At the r²SCAN level, Pb$_{2}$IrO$_{6}$ (space group Pnnm, #58) shows a shear modulus of 41 GPa and a Young's modulus of 106 GPa.

According to the study of adsorption in HSE06 (starting from r2SCAN's structures), the (0001) facet of 1T-Li$_{2}$MnO$_{2}$ has an adsorption energy of H by HSE06 of 1.00 eV.

According to r²SCAN, the (103) surface of Pa2Mo (space group I4/mmm) has a surface energy of 1.64 J/m².

According to r²SCAN, the (201) facet of Nb$_{2}$MoB$_{2}$ (space group P4/mbm, #127) has an adsorption energy of whole NH3 in r2SCAN of -1.14 eV.

According to the study of doping limits (r2SCAN+rVV10, against HSE06's band edges), LiCs₂SbCl₆ (space group Fm3̄m) has a n-type doping limit below the conduction-band bottom of 2.17 eV.

According to r²SCAN, Zr$_{48}$IrSi$_{15}$ (space group P1, #1) has a net magnetic moment of 0.00 μB per atom.

At the r²SCAN level, the (211) facet of Mg$_{8}$Ga$_{16}$Si$_{7}$CAs$_{32}$ (space group I$\bar{4}$2m, #121) (remark: perhaps lowered by a distortion) shows a surface energy of 0.84 J/m².

At the r2SCANh level, phenacite-type Zn$_{2}$GeO$_{4}$ shows a calculated least direct gap of 3.73 eV, a calculated band gap with spin-orbit coupling of 3.73 eV, a density of 4.81 g/cm³ and an energy above competing phases of -27 meV/atom. When Zn2GeO4 (R-3) is measured, the band gap is 4.68 eV, the band gap is 4.6 eV (willemite) and the density is 4.823 g/cm³ (R-3).

At the r2SCAN+U+rVV10 level, BiGaO3 (space group Pnma) shows a hole mass in the lightest direction of 1.04 mₑ, a hole mass in the heaviest direction of 3.17 mₑ, a distance from the holes' edge to the other spin's of 0.00 eV and a holes' distance to the next band at their edge of 0.11 eV.

According to r²SCAN, the (001) surface of CsSrP (space group Pnma) has a surface energy of 0.38 J/m².

At the r2SCAN, from the Fermi surface level, Ti$_{6}$Ni$_{16}$Ge$_{7}$ (space group Fm$\bar{3}$m, #225) shows a mean plasma frequency of 1.99 eV.

According to HSE, scheelite CeGeO$_{4}$ has a volume of 11.9 Å³ per atom.

At the r²SCAN level, the (20$\bar{2}$1) facet of ErPt$_{5}$ (space group P6/mmm, #191) shows a work function of 4.73 eV.

According to r2SCAN+rVV10, In$_{2}$AlAs$_{3}$ (space group I$\bar{4}$m2, #119) has a bulk modulus of 66 GPa.

At the r²SCAN level, LiAsSe$_{2}$ (space group Cc, #9) shows a formation energy of -0.64 eV per atom.

According to r2SCAN+rVV10, LaSbS$_{3}$ (space group Pnma, #62) has a bulk modulus of 60 GPa.

According to r²SCAN, CaAu2Ga (space group Pnma) has a net magnetic moment of 0.00 μB per atom.

At the r²SCAN level, Hf$_{3}$Sb (space group I$\bar{4}$, #82) (face: (1 1 0)) shows a surface energy of the lowest termination of (110) of 1.22 J/m².

According to r²SCAN, the (201) surface of V6CoNi (space group Pm-3) (no spin) has a work function of 4.19 eV.

According to GGA-PBEsol, Al8Sb7N (space group F-43m) has a bulk modulus of 56 GPa.

At the r2SCAN+rVV10 level, a neutral Te vacancy in ScInTe3 (space group R3m) (Te-rich) shows a formation energy of 1.75 eV.

According to r²SCAN, MnFe14Ga (space group Cmmm) has a volume of 12.0 Å³ per atom.

At the r2SCAN0 level, Ba$_{7}$Sr$_{8}$VO$_{16}$ (space group R$\bar{3}$m, #166) shows a calculated band gap of 3.58 eV.

According to r²SCAN, euclase (BeAlSiO$_{4}$(OH)) has a net magnetic moment of 0.00 μB per atom.

According to r²SCAN, the (001) facet of NaSmO$_{2}$ (space group I4$_{1}$/amd, #141) has a surface energy of 0.77 J/m².

At the r2SCAN+rVV10, against HSE06's band edges level, a $\mathrm{Sb_{Te}}$ center in Cd$_{3}$ZnTe$_{4}$ (space group I$\bar{4}$2m, #121) shows a defect's acceptor level, above the valence-band top of 0.51 eV and a defect's deepest level, from the nearer band edge of 0.51 eV.

According to vdW-DF-cx, SbTeSe$_{2}$ (space group P1, #1) has a net magnetic moment of 0.00 μB per atom.

At the r2SCAN+rVV10 level, AuB$_{26}$N$_{27}$ (space group Cm, #8) shows a formation energy of -1.23 eV per atom.

At the r²SCAN level, a $\mathrm{Cl_{i}}$ center in Zr$_{5}$Ga$_{2}$C$_{3}$ (space group R$\bar{3}$m, #166) (remark: with one Ga atom pushed out of its site, with the framework broken) shows a binding energy of one added Cl atom of 1.80 eV.

According to HSE, GaAlAsP (space group R3m, #160) has a net magnetic moment of 0.00 μB per atom.

According to r²SCAN, Mo$_{6}$Fe$_{3}$NiN$_{2}$ (space group P2$_{1}$, #4) has a bulk modulus of 263 GPa.

According to r²SCAN, Zr2AuSb3 (space group P-4m2) has a shear modulus of 42 GPa and a Young's modulus of 110 GPa.